{"compound": "Cl substituting for Mo at the (103)[010] symmetric tilt grain boundary in C11b MoSi2", "system": "substituting on the most open Mo site, one solute atom per 0.99 nm²", "method": "DFT-r2SCAN", "remark": "not checked against measurements", "bulk-to-segregation-site energy difference for the solute, substitutional in bulk MoSi₂ as reference (negative = exothermic segregation) [eV]": -0.90}